DFT results

## gas-phase protolysis Ir(EtCp)(chd) + CH3OH → Ir(CH3O)(chd) + EtCpH, EtCpH: 1-ethylcyclopentadiene, chd: 1,3-cyclohexadiene
PW6B95-D3(BJ)//ωB97X-D3(BJ) results
remark: the same calculation in ωB97M-V missed its lab check on transition metals' reaction enthalpies
enthalpy change from reactants to products at 298 K: 175.5 kJ/mol

## gas-phase reaction Al(CH3O)(CH3)2 → Al(CH3O)(CH3) + CH3
r²SCAN-D4//PBE0-D3(BJ) results
remark: not checked against measurements
molar enthalpy of reaction at 298 K: 319.3 kJ/mol

## the gas-phase oxidative addition RhCl(CO) + CH3OH → RhH(CH3O)Cl(CO)
PBE0-D3(BJ)//ωB97X-D3(BJ) results
remark: the same calculation in ωB97M-V missed its lab check on transition metals' reaction enthalpies
enthalpy change from reactants to products at 298 K: -18.0 kJ/mol

## gas-phase proton-transfer reaction BCl3 + HN(CH3)2 → BCl2N(CH3)2 + HCl
PBE0-D3(BJ)//ωB97X-D3(BJ) results
enthalpy change from reactants to products at 298 K: -65.6 kJ/mol

## homogeneous gas reaction in which BBr3 and Al(CH3)3 swap ligands to yield BBr2CH3 and Al(CH3)2Br
PW6B95-D3(BJ)//ωB97X-D3(BJ) results
remark: not checked against measurements
enthalpy change from reactants to products at 298 K: -123.4 kJ/mol

## gas-phase silyl group transfer between AlH(CH3)2 and Si2H6 producing AlH(SiH3)(CH3) and SiH3CH3
ωB97M-V//ωB97X-D3(BJ) results
remark: not checked against measurements
enthalpy change from reactants to products at 298 K: 3.3 kJ/mol
reaction free energy ΔG at 100 °C and 1 bar: 0.0 kJ/mol
reaction free energy ΔG at 200 °C and 1 bar: -0.8 kJ/mol
reaction free energy ΔG at 300 °C and 1 bar: -1.5 kJ/mol
reaction free energy ΔG at 400 °C and 1 bar: -2.2 kJ/mol

## homogeneous gas reaction in which WCl6 and BH3 swap ligands to yield WHCl5 and BH2Cl
r²SCAN-D4//ωB97X-D3(BJ) results
remark: not checked against measurements
enthalpy change from reactants to products at 298 K: -0.1 kJ/mol

## gas-phase reaction Al(N(CH3)2)2(hfac) → AlH(N(CH3)2)(hfac) + CH3NCH2, hfac: hexafluoroacetylacetonate
ωB97M-V//PBE0-D3(BJ) results
remark: not checked against measurements
molar enthalpy of reaction at 298 K: 167.6 kJ/mol

## homogeneous gas reaction in which AlH(CH3)2 and AlI3 swap ligands to yield Al(CH3)2I and AlHI2
r²SCAN-D4//ωB97X-D3(BJ) results
remark: not checked against measurements
enthalpy change from reactants to products at 298 K: -22.5 kJ/mol

## gas-phase oxidative addition Ru(acac)2(CO) + HCl → RuH(acac)2Cl(CO), acac: acetylacetonate
PW6B95-D3(BJ)//ωB97X-D3(BJ) results
remark: the same calculation in ωB97M-V missed its lab check on transition metals' reaction enthalpies; a species has a lower, rearranged form
enthalpy change from reactants to products at 298 K: 40.3 kJ/mol

## gas-phase reaction CH2NH → HCN + H2
rev-vdW-DF2//PBE0-D3(BJ) results
remark: not checked against measurements
molar enthalpy of reaction at 298 K: 49.6 kJ/mol

## gas-phase oxidative addition Ir(MeCp) + SiH2Cl2 → IrH(SiHCl2)(MeCp)
PW6B95-D3(BJ)//ωB97X-D3(BJ) results
remark: the same calculation in ωB97M-V missed its lab check on transition metals' reaction enthalpies; strong spin-orbit coupling is left out
enthalpy change from reactants to products at 298 K: -357.6 kJ/mol